DFT results

* BaMg4Zn (No. 51): r²SCAN ω_p 3.60 eV, √⟨v_F²⟩ 5.16 ×10⁵ m/s, figure of merit ρ_0λ 21.4 ×10⁻¹⁶ Ω m², plasma frequency along the direction where it is lowest 2.25 eV, largest principal value of ω_p 4.46 eV, product of resistivity and electron mean free path along the most favourable axis 15.4 ×10⁻¹⁶ Ω m²
* La3Pt2B2N3 (No. 139): r²SCAN per-atom electron population of the occupied B(2p) states 2.1, centroid of the occupied B 2p PDOS (E_F = 0) -5.27 eV, per-atom electron population of the occupied N(2p) states 4.0, centroid of the occupied N 2p PDOS (E_F = 0) -3.52 eV